We ran r²SCAN on the (010) surface of TaNbP2 [Pc] (14.1 Å film) and found that its mean distance to the closest neighbouring atom is 2.491 angstrom, its film thickness (nucleus to nucleus) is 13.10 angstrom and its shortest interatomic distance d_min is 2.381 angstrom.
When N substituting for O (next to 4 Ge) in SnGeO2 [P4/nmm] (1 in 16) is calculated with rVV10, the calculated maximum bandgap in the neighbourhood of the Fermi energy is 0.864 eV and the calculated E_LUMO − E_HOMO is 0.000 eV.